First-principles data

Q: What does PBEsol give for PtPdSe2S2 (P21/c) (-0.8% biaxial strain in the (001) plane) (remark: doubtful: the k-points may have missed a band edge, or a crossing of bands)?
A: The CBM effective mass is 0.60 mₑ.

Task: estimate the r²SCAN result for Au1 I1 (P6_3mc) (remark: doubtful: the gap is so narrow that the bands may be crossed or inverted).
Answer: calculated E_g (direct) 0.028 eV

Task: estimate the HSEsol result for a sheet of SnGeF8.
Answer: calculated E_g (direct) 6.233 eV

Q: What does PBEsol give for Co1 Ni2 Si6 (P-3m1)?
A: The electronic DOS in a window of about ±0.2 eV centered on the Fermi energy is 0.178 states/eV per atom.